At the rev-vdW-DF2 level, the dissociation of adsorbed HF into adsorbed F and H on Ru(0001) with 3.9 preadsorbed CO per nm² (slab cell with a surface area of 1.02 nm²) (remark: not checked against measurements) shows a reaction energy (each species adsorbed separately) of -0.56 eV.
According to RPBE//rev-vdW-DF2, CH2NH* → CHNH* + H* on Al/Ir-terminated IrAl(110) (remark: not checked against measurements) has a reaction energy (each species adsorbed separately) of -0.30 eV.